Simulation summary

compound & method & distance to the closest Pd atom at the transition state for the easiest surface hop [Å] & h$_{TS}$ of the easiest hop (zero at the clean surface's outermost atom) [Å] & Bader charge at the transition state of the lowest-barrier hop [e] & abs(μ$_{spin}$) on the adatom (Hirshfeld, easiest-hop saddle) [Bohr magnetons] \\
\hline
isolated Nb adatom on Pd(111) & PBEsol & 2.27 & 1.52 & 1.16 & 0.00 \\